First-principles data

formula	system	functional	remark	result
gaseous SiH(NEt2)	name: (diethylamido)hydridosilicon	G0W0@ωB97X-D3(BJ)//ωB97X-D3(BJ)	-	binding energy of occupied level 7, counted from the highest, with levels of like energy grouped 14.2 eV; binding energy of occupied level 8, counted from the highest, with levels of like energy grouped 14.5 eV; binding energy of occupied level 9, counted from the highest, with levels of like energy grouped 15.0 eV; binding energy of occupied level 10, counted from the highest, with levels of like energy grouped 15.4 eV; binding energy of occupied level 11, counted from the highest, with levels of like energy grouped 16.3 eV; binding energy of occupied level 12, counted from the highest, with levels of like energy grouped 17.4 eV
gaseous SiOI2	name: diiodooxosilicon	G0W0@ωB97X-D3(BJ)//ωB97X-D3(BJ)	-	binding energy of occupied level 7, counted from the highest, with levels of like energy grouped 12.8 eV; binding energy of occupied level 8, counted from the highest, with levels of like energy grouped 13.3 eV; binding energy of occupied level 9, counted from the highest, with levels of like energy grouped 16.0 eV
gaseous Ru(allyl)Br	name: (allyl)bromoruthenium	G0W0@ωB97X-D3(BJ)//ωB97X-D3(BJ)	not checked against measurements	binding energy of occupied level 7, counted from the highest, with levels of like energy grouped 10.1 eV; binding energy of occupied level 8, counted from the highest, with levels of like energy grouped 10.4 eV; binding energy of occupied level 9, counted from the highest, with levels of like energy grouped 10.6 eV; binding energy of occupied level 10, counted from the highest, with levels of like energy grouped 10.9 eV; binding energy of occupied level 11, counted from the highest, with levels of like energy grouped 10.9 eV; binding energy of occupied level 12, counted from the highest, with levels of like energy grouped 11.4 eV
gaseous RhCp(CO)(thf)	name: carbonyl(cyclopentadienyl)(tetrahydrofuran)rhodium	G0W0@ωB97X-D3(BJ)//ωB97X-D3(BJ)	not checked against measurements	binding energy of occupied level 7, counted from the highest, with levels of like energy grouped 11.2 eV; binding energy of occupied level 8, counted from the highest, with levels of like energy grouped 12.5 eV; binding energy of occupied level 9, counted from the highest, with levels of like energy grouped 12.7 eV; binding energy of occupied level 10, counted from the highest, with levels of like energy grouped 13.1 eV; binding energy of occupied level 11, counted from the highest, with levels of like energy grouped 13.2 eV; binding energy of occupied level 12, counted from the highest, with levels of like energy grouped 13.6 eV
gaseous Mn(MeCp)(CO)2	name: dicarbonyl(methylcyclopentadienyl)manganese	G0W0@ωB97X-D3(BJ)//ωB97X-D3(BJ)	not checked against measurements; a ground state's spin is unsure	binding energy of occupied level 7, counted from the highest, with levels of like energy grouped 9.2 eV; binding energy of occupied level 8, counted from the highest, with levels of like energy grouped 9.2 eV; binding energy of occupied level 9, counted from the highest, with levels of like energy grouped 9.8 eV; binding energy of occupied level 10, counted from the highest, with levels of like energy grouped 12.9 eV; binding energy of occupied level 11, counted from the highest, with levels of like energy grouped 13.6 eV; binding energy of occupied level 12, counted from the highest, with levels of like energy grouped 14.0 eV
gaseous AsH2(SiMe3)	name: (trimethylsilyl)arsine	G0W0@ωB97X-D3(BJ)//ωB97X-D3(BJ)	-	binding energy of occupied level 7, counted from the highest, with levels of like energy grouped 14.0 eV; binding energy of occupied level 8, counted from the highest, with levels of like energy grouped 14.6 eV; binding energy of occupied level 9, counted from the highest, with levels of like energy grouped 15.6 eV; binding energy of occupied level 10, counted from the highest, with levels of like energy grouped 19.7 eV
gaseous BH2(NCO)	name: (isocyanato)borane	G0W0@ωB97X-D3(BJ)//ωB97X-D3(BJ)	not checked against measurements	binding energy of occupied level 7, counted from the highest, with levels of like energy grouped 21.1 eV; binding energy of occupied level 8, counted from the highest, with levels of like energy grouped 29.7 eV; binding energy of occupied level 9, counted from the highest, with levels of like energy grouped 34.6 eV
gaseous AgS	name: silver monosulfide	G0W0@ωB97X-D3(BJ)//ωB97X-D3(BJ)	not checked against measurements	binding energy of occupied level 7, counted from the highest, with levels of like energy grouped 13.4 eV; binding energy of occupied level 8, counted from the highest, with levels of like energy grouped 19.4 eV; binding energy of occupied level 9, counted from the highest, with levels of like energy grouped 20.6 eV
gaseous CoMe(CO)4	name: tetracarbonyl(methyl)cobalt	G0W0@ωB97X-D3(BJ)//ωB97X-D3(BJ)	not checked against measurements	binding energy of occupied level 7, counted from the highest, with levels of like energy grouped 16.0 eV; binding energy of occupied level 8, counted from the highest, with levels of like energy grouped 16.6 eV; binding energy of occupied level 9, counted from the highest, with levels of like energy grouped 17.0 eV; binding energy of occupied level 10, counted from the highest, with levels of like energy grouped 19.1 eV; binding energy of occupied level 11, counted from the highest, with levels of like energy grouped 19.7 eV; binding energy of occupied level 12, counted from the highest, with levels of like energy grouped 22.0 eV
gaseous Si(SiCl3)Cl2	name: dichloro(trichlorosilyl)silicon	G0W0@ωB97X-D3(BJ)//ωB97X-D3(BJ)	not checked against measurements	binding energy of occupied level 7, counted from the highest, with levels of like energy grouped 13.1 eV; binding energy of occupied level 8, counted from the highest, with levels of like energy grouped 13.3 eV; binding energy of occupied level 9, counted from the highest, with levels of like energy grouped 13.6 eV; binding energy of occupied level 10, counted from the highest, with levels of like energy grouped 14.5 eV; binding energy of occupied level 11, counted from the highest, with levels of like energy grouped 14.6 eV; binding energy of occupied level 12, counted from the highest, with levels of like energy grouped 15.0 eV
gaseous IrMeF	name: fluoro(methyl)iridium	G0W0@ωB97X-D3(BJ)//ωB97X-D3(BJ)	not checked against measurements; a ground state's spin is unsure	binding energy of occupied level 7, counted from the highest, with levels of like energy grouped 10.5 eV; binding energy of occupied level 8, counted from the highest, with levels of like energy grouped 12.4 eV; binding energy of occupied level 9, counted from the highest, with levels of like energy grouped 14.0 eV; binding energy of occupied level 10, counted from the highest, with levels of like energy grouped 14.2 eV; binding energy of occupied level 11, counted from the highest, with levels of like energy grouped 14.4 eV; binding energy of occupied level 12, counted from the highest, with levels of like energy grouped 15.8 eV
gaseous GeF4(NCMe)	name: (acetonitrile)tetrafluorogermanium	G0W0@ωB97X-D3(BJ)//ωB97X-D3(BJ)	-	binding energy of occupied level 7, counted from the highest, with levels of like energy grouped 17.1 eV; binding energy of occupied level 8, counted from the highest, with levels of like energy grouped 17.4 eV; binding energy of occupied level 9, counted from the highest, with levels of like energy grouped 17.4 eV; binding energy of occupied level 10, counted from the highest, with levels of like energy grouped 18.8 eV
gaseous SiCl2(OEt)	name: dichloro(ethoxo)silicon	G0W0@ωB97X-D3(BJ)//ωB97X-D3(BJ)	not checked against measurements	binding energy of occupied level 7, counted from the highest, with levels of like energy grouped 12.9 eV; binding energy of occupied level 8, counted from the highest, with levels of like energy grouped 13.3 eV; binding energy of occupied level 9, counted from the highest, with levels of like energy grouped 13.8 eV; binding energy of occupied level 10, counted from the highest, with levels of like energy grouped 14.1 eV; binding energy of occupied level 11, counted from the highest, with levels of like energy grouped 14.3 eV; binding energy of occupied level 12, counted from the highest, with levels of like energy grouped 14.4 eV
gaseous SiH2F2	name: difluorosilane	G0W0@ωB97X-D3(BJ)//ωB97X-D3(BJ)	not checked against measurements	binding energy of occupied level 7, counted from the highest, with levels of like energy grouped 20.2 eV; binding energy of occupied level 8, counted from the highest, with levels of like energy grouped 37.9 eV
gaseous Sb(SiH3)	name: (silyl)antimony	G0W0@ωB97X-D3(BJ)//ωB97X-D3(BJ)	not checked against measurements	binding energy of occupied level 7, counted from the highest, with levels of like energy grouped 18.2 eV; binding energy of occupied level 8, counted from the highest, with levels of like energy grouped 18.7 eV
gaseous BMe2(NCO)	name: (isocyanato)dimethylborane	G0W0@ωB97X-D3(BJ)//ωB97X-D3(BJ)	-	binding energy of occupied level 7, counted from the highest, with levels of like energy grouped 14.7 eV; binding energy of occupied level 8, counted from the highest, with levels of like energy grouped 15.2 eV; binding energy of occupied level 9, counted from the highest, with levels of like energy grouped 16.1 eV; binding energy of occupied level 10, counted from the highest, with levels of like energy grouped 17.4 eV; binding energy of occupied level 11, counted from the highest, with levels of like energy grouped 19.9 eV